First-principles data

## 2H-MoSe2 (P63/mmc) with Fe on 4.17% of the Mo sites (6.7×10²⁰ cm⁻³), bulk layered crystal, periodic array of neutral dopants, at the undoped r2SCAN+rVV10 lattice, second-lowest competing form, site symmetry -6m2
r2SCAN+rVV10 results
remark: not checked against measurements
energy difference from the preferred form (site symmetry mm2): 0.14 eV
avg. NN bond length at the Fe atom: 2.542 angstrom
Fe off-center displacement: 0.00 angstrom
M_tot per dopant: 2 Bohr magnetons

## Ru-doped 2H-MoS2 (P63/mmc) with 4.17% of Mo sites substituted (7.7×10²⁰ cm⁻³), bulk layered crystal, periodic array of neutral dopants, at the undoped r2SCAN+rVV10 lattice, a competing form, site symmetry -6m2
r2SCAN+rVV10 results
remark: not checked against measurements
energy difference from the preferred form (site symmetry mm2): 0.23 eV
avg. NN bond length at the Ru atom: 2.376 angstrom
Ru off-center displacement: 0.00 angstrom
M_tot per dopant: 1.99 Bohr magnetons